Calculated properties

| Compound | Case | Theory | Remark | Result |
|---|---|---|---|---|
| rearranged amorphous InGaZnO$_4$ with OH, then modified by adding 3.4 HCl per nm² | recoil ejection of Cl from the surface, T = 0 K, cell area A = 1.16 nm², E$_{recoil}$ = 5.656 eV, outward and ⊥ surface, outermost Cl bound to 1 surface Zn, single trajectory | r2SCAN molecular dynamics | the fragment may still share charge with the slab where its flight was stopped; a learned potential made the glass | ΔE$_{pot}$(t = 10.3 fs) 0.46 eV; ΔE$_{pot}$(t = 19.3 fs) 1.15 eV; ΔE$_{pot}$(t = 29.8 fs) 1.89 eV; ΔE$_{pot}$(t = 41.8 fs) 2.54 eV; ΔE$_{pot}$(t = 56.8 fs) 3.12 eV; ΔE$_{pot}$(t = 71.8 fs) 3.52 eV |
| O-dosed single-layer MoS$_2$, 8.6 O per nm² | recoil ejection of SO from the surface, single trajectory, recoil energy 3.075 eV, whole SO group kicked along the outward surface normal, 2 S–O bonds to the surface, group's S atom 3.25 Å below the topmost atom, 1.40 nm² cell, 0 K | r2SCAN molecular dynamics | may be off, as the trajectory didn't conserve energy well | ΔE$_{pot}$(t = 146.37 fs) 1.53 eV; ΔE$_{pot}$(t = 179.37 fs) 1.71 eV; ΔE$_{pot}$(t = 215.36 fs) 1.83 eV; ΔE$_{pot}$(t = 263.36 fs) 1.95 eV; ΔE$_{pot}$(t = 314.36 fs) 2.13 eV; ΔE$_{pot}$(t = 377.36 fs) 1.72 eV |
| initially adsorbate-free Cu(110) slab with Br added at an areal density of 1.4 nm⁻² | recoil ejection of Br from the surface, single recoil event of 3.864 eV, outermost Br knocked outward at 0° to the surface normal, 2 Br-Cu bonds to the substrate, 0.72 nm² supercell at 0 K | r2SCAN molecular dynamics | - | ΔE$_{pot}$(t = 17.26 fs) 0.60 eV; ΔE$_{pot}$(t = 37.84 fs) 1.50 eV; ΔE$_{pot}$(t = 62.62 fs) 2.26 eV; ΔE$_{pot}$(t = 87.49 fs) 2.71 eV; ΔE$_{pot}$(t = 122.26 fs) 2.95 eV |
| bare (110) face of Mo | one impact of a neutral 25 eV Ar atom, at normal incidence, aiming point 0.1 Å from the highest Mo atom, line of incidence 0.10 Å from surface Mo and 1.47 Å from Mo at a depth of 2.1 Å, substrate at 0 K, depths relative to the highest substrate atom, positive into the substrate | r2SCAN molecular dynamics | one trajectory, not a mean | ΔE$_{pot}$(t = 1.2 fs) -0.03 eV; ΔE$_{pot}$(t = 7.1 fs) -0.03 eV; ΔE$_{pot}$(t = 13 fs) 0.09 eV; ΔE$_{pot}$(t = 19 fs) 1.20 eV; ΔE$_{pot}$(t = 25.5 fs) 12.72 eV; ΔE$_{pot}$(t = 28.5 fs) 18.77 eV |